First-principles data

formula, symmetry, measured, theory, ΔE_f [eV atom⁻¹]
TiCaSb3, No. 57, -, r2SCAN+rVV10, -0.7
Pb2RbCsSb2, No. 156, -, r2SCAN+rVV10, -0.4
Nb2LaN3, No. 71, -, r2SCAN, -1.4
Sn3PtSr3, No. 12, -, r2SCAN, -0.8
YSi, No. 62, YSi (Cmcm): formation enthalpy = -135 kJ/mol (298 K), r2SCAN, -0.9
U2K2O7, No. 74, "U2K2O7 (R-3m): formation enthalpy = -3250.5 kJ/mol (298.15 K, solution calorimetry)", r2SCAN, -3.1
BaSb, No. 61, -, r2SCAN+rVV10, -1.2
fluorite-type MnF2, -, "MnF2 (P42/mnm): formation enthalpy = -190 kcal/mol, or -2.75 eV/atom (298 K)", r2SCAN+U, -2.9
Fe3CrTi4, No. 123, -, r2SCAN, -0.1
In5Ba6, No. 71, -, r2SCAN, -0.5
ZrFr2Se3, No. 63, -, r2SCAN+rVV10, -1.6
ZnAu2Hf, No. 123, -, r2SCAN, -0.4